PBEsol gives Ga₂GeO₅ (space group Pnnm) a median energy of optical transitions of 9.615 eV.
HSE06 predicts that Na₆AsPS₈ (space group Pm) has a median energy of optical transitions of 8.284 eV and a Na₃AsS₄–Na₃PS₄ mixing energy (Pmn21 endmembers as reference) of 0.363 meV/atom.
MS-B86bl predicts that RaNaAgSiS4 (space group C2) has a median energy of optical transitions of 6.751 eV and a RaAg₂SiS₄–RaNa₂SiS₄ mixing energy (I222 endmembers as reference) of 2.721 meV/atom.
r2SCAN+D3(BJ) predicts that CuAgN₂C₂O₂ (space group P1̄) has a median energy of optical transitions of 5.207 eV.